DFT results

crystal; method; remark; result
amorphous Al0.92Hf0.08O0.62N0.62; r2SCAN+rVV10; "a learned potential made the glass; this method failed its lab check; its conductivities tend to be low"; "Allen-Feldman thermal conductivity at 100 K 0.468 W/mK; Allen-Feldman thermal conductivity at 150 K 0.768 W/mK; Allen-Feldman thermal conductivity at 200 K 1.00 W/mK; Allen-Feldman thermal conductivity at 250 K 1.18 W/mK; Allen-Feldman thermal conductivity at 400 K 1.47 W/mK; Allen-Feldman thermal conductivity at 500 K 1.56 W/mK"
amorphous La2O3-Al2O3-HfO2 (molar ratio 35.8:30.8:33.3); r2SCAN+rVV10; "a learned potential made the glass; this method failed its lab check; its conductivities tend to be low"; Allen-Feldman thermal conductivity at 600 K 0.865 W/mK
amorphous Pb36Zr34Al30 oxide; r2SCAN+rVV10; "a learned potential made the glass; this method failed its lab check; its conductivities tend to be low"; "Allen-Feldman thermal conductivity at 100 K 0.312 W/mK; Allen-Feldman thermal conductivity at 150 K 0.440 W/mK; Allen-Feldman thermal conductivity at 200 K 0.532 W/mK; Allen-Feldman thermal conductivity at 250 K 0.597 W/mK; Allen-Feldman thermal conductivity at 400 K 0.699 W/mK; Allen-Feldman thermal conductivity at 500 K 0.730 W/mK"
amorphous In2O3-ZnO-SiO2 (molar ratio 44.9:36.2:18.8); r2SCAN+rVV10; "a learned potential made the glass; this method failed its lab check; its conductivities tend to be low"; "Allen-Feldman thermal conductivity at 100 K 0.419 W/mK; Allen-Feldman thermal conductivity at 150 K 0.538 W/mK; Allen-Feldman thermal conductivity at 200 K 0.617 W/mK; Allen-Feldman thermal conductivity at 250 K 0.670 W/mK; Allen-Feldman thermal conductivity at 400 K 0.751 W/mK; Allen-Feldman thermal conductivity at 500 K 0.774 W/mK"
amorphous Te61Ge39; r2SCAN+rVV10; "a learned potential made the glass; this method failed its lab check; its conductivities tend to be low"; Allen-Feldman thermal conductivity at 600 K 0.156 W/mK
amorphous S37As34Ge29; r2SCAN+rVV10; "a learned potential made the glass; this method failed its lab check; its conductivities tend to be low"; Allen-Feldman thermal conductivity at 600 K 0.198 W/mK
amorphous In2O3-WO3-Al2O3 (molar ratio 62.4:29.1:8.5); r2SCAN+rVV10; "a learned potential made the glass; this method failed its lab check; its conductivities tend to be low"; Allen-Feldman thermal conductivity at 600 K 0.773 W/mK
amorphous Se78Sb22; r2SCAN+rVV10; "a learned potential made the glass; this method failed its lab check; its conductivities tend to be low"; "Allen-Feldman thermal conductivity at 100 K 0.130 W/mK; Allen-Feldman thermal conductivity at 150 K 0.136 W/mK; Allen-Feldman thermal conductivity at 200 K 0.139 W/mK; Allen-Feldman thermal conductivity at 250 K 0.140 W/mK; Allen-Feldman thermal conductivity at 400 K 0.141 W/mK; Allen-Feldman thermal conductivity at 500 K 0.142 W/mK"